Within rev-vdW-DF2//r2SCAN+rVV10, EtSH adsorbed on dried amorphous SiO2, with strained, exposed Si and 1.4 free OH per nm² (molecularly adsorbed at 0.69 per nm²) (remark: the same calculation in r2SCAN+rVV10 missed its lab check; one small patch, and a learned potential made the glass; the surface is metastable, as it has a lower form; at best metastable, as a reacted form is lower in r2SCAN+rVV10) is found to have an adsorption energy E_ads (negative = exothermic) of -0.95 eV.